First-principles data

RuCp2 adsorbed on amorphous SiO2 with 2.1 OSiMe3 and 2.1 OH per nm², coverage 0.69 per nm², intact by r2SCAN+rVV10 (remark: distant slab atoms move, so it may depend on the cell's size; one small patch, and a learned potential made the glass; the surface is metastable, as it has a lower form) -> shortest nonbonded distance from Ru of the adsorbed species to H of the substrate surface 2.55 angstrom, largest change in Ru-C bond length on adsorption 0.020 angstrom
tricarbonyl(1,3-cyclohexadiene)ruthenium adsorbed on Si(100)-(2×1), with one H on each dimer atom, molecularly adsorbed at 0.85 per nm² by r2SCAN+rVV10 -> shortest nonbonded distance from Ru of the adsorbed species to H of the substrate surface 3.26 angstrom
(benzene)(1,3-cyclohexadiene)ruthenium adsorbed on hydroxylated α-Al2O3(0001), with 15.3 bridging OH per nm², coverage 0.73 per nm², intact by r2SCAN+rVV10 -> shortest nonbonded distance from Ru of the adsorbed species to H of the substrate surface 3.06 angstrom, largest change in Ru-C bond length on adsorption 0.054 angstrom, largest change in d(C–C) from the free to the adsorbed molecule -0.013 angstrom
RuCp2 adsorbed on amorphous InGaZnO4 with 6.9 OH per nm², coverage 0.86 per nm², intact by r2SCAN+rVV10 (remark: one small patch, and a learned potential made the glass; the surface is metastable, as it has a lower form) -> shortest nonbonded distance from Ru of the adsorbed species to H of the substrate surface 2.58 angstrom, largest change in Ru-C bond length on adsorption 0.019 angstrom
Ru(EtCp)2 adsorbed on hydroxylated rutile SnO2(110), with 4.7 terminal OH and 4.7 bridging OH per nm², molecularly adsorbed at 0.78 per nm² by r2SCAN+rVV10 (remark: the gap nearly closes, so it's sensitive to the cell and method) -> shortest nonbonded distance from Ru of the adsorbed species to H of the substrate surface 2.88 angstrom, largest change in Ru-C bond length on adsorption 0.025 angstrom